DFT results

formula, symmetry, functional, remark, result
rhombohedral Ir3O8Ti, No. 148, DFT (PBEsol), without LO-TO splitting, highest-frequency Γ mode without LO–TO splitting 681 cm^-1
tetragonal Ga5IrSc, No. 123, HISS, without LO-TO splitting, highest-frequency Γ mode without LO–TO splitting 270 cm^-1
Hf2N2S, P63/mmc, DFT (PBEsol), -, lowest optical-branch frequency at the BZ center (negative for an imaginary mode) 53.46 cm^-1; mean clamped-ion dielectric constant 8.878; mean phonon thermal conductivity κph at a temperature of 300 K 20.92 W/(m·K); basal-plane (⊥ c) lattice thermal conductivity at T = 300 K 25.35 W/(m·K); c-axis component of the lattice thermal conductivity tensor at 300 K 12.05 W/(m·K); average κL at 300 K (isotopically pure) 21.23 W/(m·K)
monoclinic Ba4S3Sr2Te3, No. 8, hybrid DFT (HSE06), -, theoretical energy gap 2.5 eV
triclinic Al2BeSe3Te, No. 1, r²SCAN+rVV10, -, theoretical energy gap 2.3 eV
monoclinic KS2Sb, No. 15, AM05, doubtful: it includes the strain energy of another functional's geometry, E_f -0.7 eV per atom
rhombohedral ordered CaSe0.5Te0.5, No. 160, hybrid DFT (HSE06), -, theoretical lowest direct bandgap 3.125 eV
tetragonal ordered Rb0.5K0.5MgSb, No. 99, hybrid DFT (HSE06), -, theoretical energy gap 1.8 eV